DFT results

Formula, Space group, System, Functional, Remark, Result
Pb3Mg2Se2Te3, R3m, -, GGA-PBEsol, -, hole effective mass (harmonic mean over directions) 0.196 m₀
MgPb3S4, C2/m, -, rSCAN, -, hole effective mass (harmonic mean over directions) 0.245 m₀
GeBr4, I-42m, -, LDA, doubtful, hole effective mass (harmonic mean over directions) 2.082 m₀
NaTlBr2Cl2, Cm, -, HSE06+D3, doubtful, hole effective mass (harmonic mean over directions) 1.577 m₀
K2NaLaF6, P4/mbm, -, BLYP+D3, doubtful, hole effective mass (harmonic mean over directions) 4.059 m₀
Sc2InGaO6, R3, +0.75% strain applied along the [11-20] axis, mBJ, doubtful, hole effective mass (harmonic mean over directions) 2.523 m₀
ZnN6, C2, -3% biaxial strain in the (001) plane, AM05, -, hole effective mass (harmonic mean over directions) 1.862 m₀
NaCl, R3m, -, HLE17, doubtful, hole effective mass (harmonic mean over directions) 3.077 m₀
MgGeP2, I-42d, (001)-plane biaxial strain: +3%, r²SCAN, -, hole effective mass (harmonic mean over directions) 0.293 m₀; 50th-percentile optical transition energy 4.601 eV; elastic strain energy 9.632 meV per atom; average in-plane stress (tensile positive) 2.308 GPa
Na2SiMoN4, I-4, -, GGA-PBEsol, doubtful, hole effective mass (harmonic mean over directions) 1.590 m₀
C6Cl2P2S4, P2_1/c, -, r2SCAN+D3(BJ), doubtful: the gap is so narrow that the bands may be inverted, hole effective mass (harmonic mean over directions) 2.175 m₀
Ag2CuPO4, P1, -0.8% strain applied along the [001] axis, r²SCAN, -, hole effective mass (harmonic mean over directions) 2.670 m₀; elastic strain energy 0.251 meV per atom; uniaxial stress (tension positive) -0.482 GPa